Computed values

The reaction In-O + H2O → In-OH + H-O of one molecule with one In-O bond in amorphous-phase InGaZnO4 (at one 2.27 Å bond picked as typical, with the attacked In bonded to 6 O, and the leaving O to 2 Ga, 1 Zn and 1 In at angles of 95°, 96° and 96° to the bond) was studied in PBE0-D3(BJ) on r2SCAN+rVV10 geometries (remark: barely checked against measurements; a learned potential made the glass; other bonds change too; probably about 0.2 eV too low, to judge by coupled cluster on molecules; the search is unsure in glasses with a metal; includes the molecule's move from another atom, where it may react more easily; the attacked bond doesn't fully break; a higher saddle may lie on the way), where its energy barrier relative to the most stable pre-reaction complex at the bond equals 1.05 eV.